Computed values

rVV10 gives Pt5S3Se5Te2 in P3m1, no. 156 (at 8 GPa) (remark: without LO-TO splitting) a highest-frequency Γ mode without LO–TO splitting of 301 cm^-1.
LDA+SOC predicts that ZrHfSe3Te in P3m1, no. 156 (biaxially strained by +1% in the (0001) plane) has an electronic density of states near the Fermi level (within about 0.2 eV) of 0.203 states/eV per atom.
HSE12s gives RuB in P6_3/mmc, no. 194 a calculated band gap of 0.00 eV.
r²SCAN gives Mn3Ge in I4/mmm, no. 139 (biaxially strained by +0.5% in the (100) plane) (remark: not the ground state) an electronic density of states near the Fermi level (within about 0.2 eV) of 0.641 states/eV per atom, an avg. Fermi velocity vF of 3.508 10⁵ m/s, a spin polarization near the Fermi level of -29.44 %, a maximum spin magnetic moment on a single atom of 3.478 Bohr magnetons, a strain energy of 42.64 meV/atom and a mean in-plane normal stress in the tension-positive convention of -6.681 GPa. Experiment gives unstrained Mn3Ge (D0_22, I4/mmm) an ordered moment of 1.9 μB (for Mn, 298 K, composition Mn3.4Ge, site II).
r²SCAN predicts that Ga4CaBaO8 in Imm2, no. 44 (at 10 GPa) has a low-frequency dielectric constant of 9.5.
PET-OMat-S (machine-learned potential) gives AlInScHf in I4/mmm, no. 139 an average volume per atom of 20.6 Å³/atom.
HSE06 predicts that PtPdS2 in Pmmm, no. 47 has a calculated band gap of 1.01 eV.
SevenNet-0 (machine-learned potential) gives Cu2Ta in I4/mmm, no. 139 (remark: doubtful: it relaxed to a cell whose proportions differ from the given one's by over 8%) a wavenumber of the lowest-lying optical phonon at the Brillouin zone centre (negative if imaginary) of 115.5 cm^-1.